Computed values

crystal	space group	theory	remark	result
AlSiS	R-3m	DFT-HSE06	-	calculated minimum direct energy gap 2.198 eV
In2Ga5AlN8	P3m1	optB88-vdW	doubtful: it includes the strain energy of another functional's geometry	formation energy per atom -0.53 eV per atom